Simulation summary

| Formula | System | Theory | Remark | Result |
|---|---|---|---|---|
| amorphous InZnO_x (In/Zn = 1/5) | Zn atom (bonded to 4 O; 3.59 Å from the defect) (the lower in coupling of 2 such) at an O vacancy holding one H (charge +1; as H on metal; the missing O was bonded to 2 In and 2 Zn; nearest metals Zn at 2.0 Å, Zn at 2.0 Å, In at 2.2 Å, In at 2.9 Å and Zn at 3.2 Å) | r²SCAN | such values missed their lab check; a learned potential made the glass | quadrupole coupling C_Q of ⁶⁷Zn -19.0 MHz; field-gradient asymmetry η 0.62 |
| amorphous Ga-Zn oxide (Ga:Zn = 1:5) | Zn atom (bonded to 4 O; 1.80 Å from the defect) at an O vacancy (charge +2; the missing O was bonded to 1 Ga and 3 Zn; nearest metals Zn at 1.8 Å, Zn at 2.1 Å, Zn at 2.3 Å, Ga at 2.5 Å and Zn at 3.2 Å) | LAK on r²SCAN geometries | such values missed their lab check; a learned potential made the glass | quadrupole coupling C_Q of ⁶⁷Zn 19.2 MHz |
| amorphous GaZnO_x (Ga/Zn = 1/1) | Zn atom (bonded to 5 O at 1.98 to 2.12 Å), defect-free quenched configuration #4 | HSE06 on r²SCAN geometries | such values missed their lab check; a learned potential made the glass | quadrupole coupling C_Q of ⁶⁷Zn 18.0 MHz |
| amorphous InZnO_x (In/Zn = 1/3) | Zn atom (bonded to 4 O at 1.98 to 2.05 Å) (the higher in coupling of 2 such), defect-free quenched configuration #7 | r²SCAN | such values missed their lab check; a learned potential made the glass | quadrupole coupling C_Q of ⁶⁷Zn 29.4 MHz; field-gradient asymmetry η 0.21 |
| non-crystalline In–Ga–Zn oxide with [In]:[Ga]:[Zn] = 2:3:1 | Zn atom (bonded to 4 O; 2.80 Å from the defect) at an O vacancy (charge 0; the missing O was bonded to 1 In, 2 Ga and 1 Zn; nearest metals In at 1.6 Å, Ga at 1.7 Å, Ga at 2.3 Å, Zn at 2.8 Å and Ga at 3.4 Å) | LAK on r²SCAN geometries | such values missed their lab check; a learned potential made the glass | quadrupole coupling C_Q of ⁶⁷Zn 39.8 MHz |
| non-crystalline In–Ga–Zn oxide with [In]:[Ga]:[Zn] = 1:3:2 | Zn atom (bonded to 4 O; 3.81 Å from the defect) (the lower in coupling of 2 such) at an O vacancy (charge 0; the missing O was bonded to 2 Ga and 1 Zn; nearest metals Ga at 1.5 Å, Ga at 1.6 Å, Zn at 1.9 Å, Ga at 3.5 Å and Zn at 3.5 Å) | LAK on r²SCAN geometries | such values missed their lab check; a learned potential made the glass | quadrupole coupling C_Q of ⁶⁷Zn -27.1 MHz |
| amorphous InZnO_x (In/Zn = 1/2) | Zn atom (neighbours O at 1.91, 1.96, 2.01 and 2.01 Å; nearest metal In at 2.86 Å; 2.46 Å from the defect) at interstitial H (charge +1; as a hydroxyl; nearest metals Zn at 2.4 Å, Zn at 2.5 Å, Zn at 2.6 Å, In at 2.7 Å and Zn at 3.0 Å) | HSE06 on r²SCAN geometries | such values missed their lab check; a learned potential made the glass | quadrupole coupling C_Q of ⁶⁷Zn -17.8 MHz; field-gradient asymmetry η 0.80 |
| non-crystalline In–Ga–Zn oxide with [In]:[Ga]:[Zn] = 1:3:6 | Zn atom (bonded to 4 O; 2.62 Å from the defect) at an O vacancy holding one H (charge -1; as H on metal; the missing O was bonded to 1 Ga and 3 Zn; nearest metals Zn at 1.5 Å, Ga at 1.7 Å, Zn at 2.0 Å, Zn at 2.3 Å and Ga at 3.5 Å) | r²SCAN | such values missed their lab check; a learned potential made the glass; metals trap two of the electrons, and in HSE06 such forms are almost never as stable as charge +1 | quadrupole coupling C_Q of ⁶⁷Zn 21.7 MHz; field-gradient asymmetry η 0.55 |